Sr2ZrPbO6 (R3) by SevenNet-l3i5 (machine-learned potential) => volume 14.9 Å³/atom
BiInPd2Zr2 (I-42d) by DFT (PBEsol) => volume 21.6 Å³/atom
Zn3Mg3Ni4Sr2 (Cmmm) by PET-OMat-S (machine-learned potential) => volume 18.6 Å³/atom
NiSrSiN (P4/nmm) by DFT (r2SCAN) => volume 15.5 Å³/atom